{"compound": "clean RuAl(110) surface", "system": "surface Ru atom (bonded to 6 Al and 4 Ru, and to Cl of the adsorbate; 0.1 Å above the adsorbate-free surface's top heavy atom) beside intact adsorbed SiH3Cl, adsorbed at a surface density of 1.00 × 10¹⁴ per cm²", "method": "r2SCAN ΔSCF on r2SCAN+rVV10 geometries", "remark": "its lab check passed, but had no case like this; at best metastable, as a reacted form is lower", "Ru 3d5/2 relative binding energy (substrate line set to zero) [eV]": 0.05, "initial-state part of BE(Ru 3d5/2) − BE(substrate Ru 3d5/2) [eV]": 0.18, "final-state component of the Ru 3d5/2 CLS (referenced to the substrate line) [eV]": -0.13}